{"formula": "BaLaPd6Au4", "sg": "Immm", "xc": "MACE-MPA-0 (machine-learned potential)", "lowest optical phonon at the zone centre (negative if imaginary) [cm⁻¹]": -30.94}